DFT results

When the SrPb₂F₆(001) surface (space group Immm) (18.6-Å-thick slab) is calculated with SevenNet-l3i5+D3(BJ) (machine-learned potential), the γ_surf is 0.46 J/m^2.
We ran WC on the Sc₄In₂O(001) surface (space group I4/mmm) (15.1-Å-thick slab) (remark: doubtful: it includes the strain energy of another functional's geometry) and found that its γ_surf is 0.78 J/m^2.
When the Au₆AgIn₂(100) surface (space group P4₂/mnm) (17.8-Å-thick slab) is calculated with vdW-DF-cx (remark: doubtful: it includes the strain energy of another functional's geometry), the γ_surf is 1.45 J/m^2.
When the (001) face of VOF (vanadium(III) oxyfluoride) (space group P4₁2₁2) (7.6-Å-thick slab) is calculated with PBEsol, the γ_surf is 1.32 J/m^2.
When the CsHSe(11-20) surface (space group R3m) (11.2-Å-thick slab) is calculated with sX-LDA (remark: doubtful: it includes the strain energy of another functional's geometry), the γ_surf is 0.20 J/m^2.
We ran HSE06 on the PdNi₄S₈(001) surface (space group F-43m) (14.2-Å-thick slab) (remark: doubtful: it includes the strain energy of another functional's geometry) and found that its γ_surf is 0.43 J/m^2.
We ran HSE06 on the Y₂GaTe(001) surface (space group Cmcm) (10.3-Å-thick slab) (remark: doubtful: it includes the strain energy of another functional's geometry) and found that its γ_surf is 1.09 J/m^2.
When the K₂CdGeSe₄(100) surface (space group I-4) (7.5-Å-thick slab) is calculated with r2SCAN, the γ_surf is 0.24 J/m^2.
When the Sc₃RuAl₃Sn₂(10-10) surface (space group P-62m) (6.0-Å-thick slab) is calculated with r2SCAN, the γ_surf is 1.21 J/m^2.
We ran PBEsol on the Co₃Ag₃Cu(11-20) surface (space group R3m) (6.7-Å-thick slab) and found that its γ_surf is 1.49 J/m^2.
We ran r2SCAN+SOC on the (11-20) surface of CsKCd2Sb2 (space group P-3m1) (4.8 Å film) and found that its γ_surf is 0.33 J/m^2.
We ran SevenNet-0 (machine-learned potential) on the RhGa₄(101) surface (space group P-42₁c) (7.9-Å-thick slab) (remark: doubtful: the cells may differ in a second way, such as a distortion that only some of them made, so their differences needn't come from the stated change) and found that its γ_surf is 0.53 J/m^2.